Computed values

single gas-phase pair of neutral Li and Bi atoms, lowest state identified, spin-unrestricted SCF by scalar-relativistic r2SCAN -> expectation value of S² (0.9 Å apart) 0.00, expectation value of S² (1 Å apart) 0.00, expectation value of S² (1.1 Å apart) 0.00, expectation value of S² (1.2 Å apart) 0.00, expectation value of S² (1.3 Å apart) 0.00, expectation value of S² (1.4 Å apart) 0.00
clean (0001) facet of Ru, reaction Ru(chd)(CO)3 → C9H7O3Ru* + H* (by C-H scission; Ru(chd)(CO)3 = tricarbonyl(1,3-cyclohexadiene)ruthenium) at a full inhibitor layer of butanal (bound by butanal → C4H7O* + ½ H2; 3.8 per nm²), 1.57 nm² supercell, gas pressure 10 Pa by transition-state theory on rev-vdW-DF2//r2SCAN+rVV10 (remark: not checked against measurements; a product has no bond to the surface, and might desorb; assumes that the H is carried off; the inhibitors move aside, over an unknown barrier; with estimated vibrations) -> log10 of the net rate per site in s⁻¹, ignoring competing reactions (150 °C) -11.4, log10 of the net rate per site in s⁻¹, ignoring competing reactions (250 °C) -10.0, log10 of the net rate per site in s⁻¹, ignoring competing reactions (350 °C) -9.0
transition state in the aqueous cleavage of the Sn-O bond of Sn(OH)3-OSn(OH)3 (a cluster model of SnO2) by water (helped by NH3), 3 further explicit waters, etchant at 1 mol/L, hydrolysis; at this point: Sn-O breaks by ωB97M-V/SMD//B3LYP-D4 -> Sn-O Wiberg bond order (bond to the leaving group) 0.06, intrinsic atomic orbital charge on the central Sn 1.95 e, intrinsic atomic orbital charge on the leaving O -0.94 e
bare, unpassivated amorphous InGaZnO4, surface O atom (bonded to Ga, Zn and In, and to Mg of the adsorbate; 2.0 Å below the adsorbate-free surface's top heavy atom) beside reacted MgCp2 (split into C5H5Mg (on O and Zn) and C5H5 (on In)), adsorbate coverage of 0.86 per nm² by HSE06 ΔSCF on r2SCAN+rVV10 geometries (remark: its lab check passed, but had no case like this; one small patch, and a learned potential made the glass; other products may be lower) -> core-level O 1s binding energy (from the vacuum level of the adsorbate-free surface, calibrated to one measured line) 536.33 eV, core-level O 1s binding-energy shift (relative to the substrate's own line) 0.28 eV
amorphous In-Ga-Zn oxide (In:Ga:Zn = 5:1:3), O atom (bonded to 2 In and 1 Ga; to 3 In and 1 Ga without the defect; 2.78 Å from the defect) at interstitial H (charge -1; as a hydroxyl; nearest metals Ga at 2.4 Å, In at 2.4 Å, In at 2.7 Å, Ga at 2.9 Å and In at 2.9 Å) by r²SCAN (remark: not checked against measurements; a learned potential made the glass; the structure isn't a minimum in HSE06; metals trap two of the electrons, and in HSE06 such forms are almost never as stable as charge +1; includes a lasting rearrangement of the glass; without the cell's charged background, about 0.2 eV higher per unit of positive charge; with the core hole its sign may differ) -> initial-state O 1s binding-energy shift (relative to its element's mean in the defect-free film) -0.26 eV, initial-state O 1s binding-energy shift (relative to the same atom without the defect) -0.27 eV
CH4N2O in water, singlet; ligand, in any protonation state: urea by ωB97M-V/SMD//B3LYP-D4 with 12 explicit outer waters -> mean total intrinsic atomic orbital charge on the outer waters -0.12 e
a single Cu adatom at a B step (with a triangular microfacet), with Al in every second site of its edge, of Cu(111) by r2SCAN+rVV10 (remark: this method missed its lab check on barriers; the added element's arrangement is assumed) -> hopping barrier on the upper terrace 0.066 eV, hopping barrier along the step's foot 0.381 eV, barrier for descending the step by a hop, from its upper edge 0.482 eV, Ehrlich-Schwoebel barrier by a hop (descent saddle less terrace saddle) 0.411 eV, barrier for descending the step by exchange, from its upper edge 0.102 eV, Ehrlich-Schwoebel barrier by exchange (descent saddle less terrace saddle) 0.030 eV
germanium, substitutional As paired with substitutional P, ground-state configuration in each charge state by HSE06 (remark: the pair may not be bound) -> relaxation volume (charge +2, Fermi level at the valence band top) 0.4 Å³, relaxation volume (charge +2, Fermi level at the conduction band bottom) 16.6 Å³, slope of the formation energy with tensile biaxial strain in the (001) plane (charge +2, Fermi level at the valence band top) -2 meV/%, slope of the formation energy with tensile strain under uniaxial stress along [110] (charge +2, Fermi level at the valence band top) -1 meV/%